DFT results

formula, symmetry, functional, net spin moment [μB per atom]
F₂La₄O₅, R3̄m, r2SCAN, 0.00
F₃Hg₂Sn, R3̄m, r2SCAN+rVV10, 0.00
Cr₃MgNa₄O₁₂, I4̄, r2SCAN, 0.00
Al₃BaLi, I4mm, PBEsol, 0.00
BiCl3, P63/m, r2SCAN+rVV10, 0.00
AuBaFTe, P4/nmm, r2SCAN+rVV10, 0.00
Zr4SnN2S, P-6m2, r2SCAN, 0.00
GaHfF7, Cmme, r2SCAN, 0.00
LiSnSb2, P4/mmm, r2SCAN+rVV10, 0.00
Au₂O₄Zn, Fddd, r2SCAN, 0.00
Al₂Mg₂Rh₃, I4/mmm, r2SCAN, 0.00
Ag3TeCl, R3, r2SCAN+rVV10, 0.00
franklinite (zinc ferrite), -, r2SCAN+U, 0.00
6H-BaGeO3, P63/mmc, r2SCAN, 0.00
Sc₂Tc, I4/mmm, r2SCAN, 0.00
NaTa2O5, Cmmm, r2SCAN+rVV10, 0.00
NiO₄Te, Cmmm, r2SCAN+rVV10, 0.00
PdSi₃Y₂, P6/mmm, r2SCAN, 0.00
Ca₂Mg₂O₁₂Sb₂W, C2/m, r2SCAN, 0.00
Ru₂ThZn₂, I4/mmm, r2SCAN, 0.00
Na₅O₉Si₂Ta, P4mm, r2SCAN, 0.00
AgMg₃Sr₂, R3̄m, PBE, 0.00
CdLiO, P3̄m1, HSE06, 0.00
IrI2F2, Cmmm, optB86b-vdW, 0.00
trigonal GST-147, -, r2SCAN+D4, 0.00
SrCaAl4Se8, P422, r2SCAN, 0.00
H₄Ta₃W, P2/m, r2SCAN, 0.00
Cd₂HgLi₃Sb₃, I4̄m2, r2SCANh, 0.00
AcB₂C₂, P4/mbm, r2SCAN, 0.00
AgBrS₃Sb₂, P2₁/m, r2SCAN, 0.00
vanadyl hydroxide, Amm2, r2SCAN+rVV10, 0.00
magnesium antimonate, P3̄1m, PBE, 0.00